HSE06 ΔSCF on r2SCAN geometries run on In-Ga-Zn oxide (amorphous, 1:2:1 metal atomic ratio), In atom (with a share of the trapped electrons; neighbours O at 2.21, 2.25, 2.30, 2.31 and 2.32 Å; nearest metal Ga at 2.75 Å; 1.69 Å from the defect) at an O vacancy with one H 2.3 Å away (charge -1; as H on metal; the missing O was bonded to 1 In, 2 Ga and 1 Zn; the metals nearest to the vacant site are Ga at 1.6 Å, In at 1.7 Å, Ga at 2.5 Å, Zn at 2.6 Å and In at 3.7 Å) (remark: not checked against measurements; a learned potential made the glass; metals trap two of the electrons, and in HSE06 such forms are almost never as stable as charge +1; without the cell's charged background, about 0.2 eV higher per unit of positive charge) finished: In 3d XPS binding energy shift vs. the mean over In atoms in the defect-free film = -0.49 eV
LAK ΔSCF on r2SCAN geometries run on amorphous In-Ga-O with In:Ga = 3:1, In atom (neighbours O at 2.02, 2.05, 2.14, 2.24 and 2.28 Å; nearest metal In at 3.13 Å), undefected host, quenched structure no. 8 (remark: not checked against measurements; a learned potential made the glass) finished: In 3d XPS binding energy shift vs. the mean over In atoms in the defect-free film = 0.21 eV